1. H-covered Ru(0001) (θ = 1 ML, fcc sites), surface Ru atom (bonded to 4 H and 9 Ru; 0.1 Å above the adsorbate-free surface's top heavy atom) beside adsorbed atomic N, coverage 0.99 × 10¹⁴ cm⁻²: r2SCAN on r2SCAN+rVV10 geometries (remark: at best metastable, as a reacted form is lower; a bond of the surface opens) Ru Bader charge (ground state) 0.19 e, atoms-in-molecules (AIM) charge on Ru with the core vacancy present and its charge counted -0.17 e
2. clean RuAl(110) surface, surface Ru atom (bonded to 6 Al and 4 Ru, and to 2 C and Ru of the adsorbate; 0.2 Å above the adsorbate-free surface's top heavy atom) beside reacted Ru(EtCp)2 (split into C14H17Ru (on Al and Ru) and H (on Ru)), coverage 1.00 × 10¹⁴ cm⁻²: r2SCAN on r2SCAN+rVV10 geometries (remark: other products may be lower) Ru Bader charge (ground state) -1.29 e, atoms-in-molecules (AIM) charge on Ru with the core vacancy present and its charge counted -1.23 e